Computed values

Q: What does r²SCAN+rVV10 give for BPt2(111) (Cmcm)?
A: The work function is 5.4 eV.

Task: estimate the r2SCAN result for the (11-21) surface of C40 VSi2 (P6222).
Answer: work function 4.4 eV
When VSi2 (P6222) is measured, the work function is 3.2 eV (298 K).

Task: estimate the r2SCAN result for GeHf3Si5(010) (Cmcm).
Answer: work function 4.2 eV

Task: estimate the r2SCAN result for the (12-32) surface of Co5Ge (P-3m1).
Answer: work function 4.4 eV

Q: What does r2SCAN give for Pt4Y3(10-10) (R-3)?
A: The work function is 3.3 eV.

Q: What does r²SCAN+rVV10 give for the (0001) surface of Y3C2 (P-3m1)?
A: The work function is 3.7 eV.

Task: estimate the LDA result for GaLaN(110) (P4/nmm).
Answer: work function 2.7 eV

Q: What does r²SCAN+rVV10 give for InRh2Zn(110) (Fm-3m)?
A: The work function is 4.7 eV.